Simulation summary

## tetragonal Mg2CrF6 (space group P42/mnm, no. 136)
HSE06 results
calculated energy band gap: 3.72 eV

## Ag3PSe4 (space group I-42m)
HSE06 results
calculated direct band gap: 1.38 eV
calculated fundamental gap including spin–orbit effects: 1.27 eV

## SrEuZn2O2S2 (space group P3m1)
r²SCAN results
bare plasma frequency ω_pl: 0.84 eV
root mean square (RMS) electron velocity on the Fermi surface: 1.88 ×10⁵ m/s
ρλ: 259 ×10⁻¹⁶ Ω m²
minimum unscreened plasma frequency: 0.44 eV
maximum Drude plasma frequency: 0.98 eV
ρλ along the most favorable axis: 186 ×10⁻¹⁶ Ω m²

## Mg8Au2Ga (space group Immm)
r²SCAN results
real dielectric function ε_1(633 nm): -12
dielectric loss factor ε″ at 633 nm wavelength: 30